[LAK] Sb4Se3Te3, sheet, +3% biaxial strain in its plane (remark: doubtful): ionization energy = 5.11 eV
[HSE06@PBE] Pb2P2O7 (P21/c), +1.5% biaxial strain in the (001) plane: calculated band gap = 5.14 eV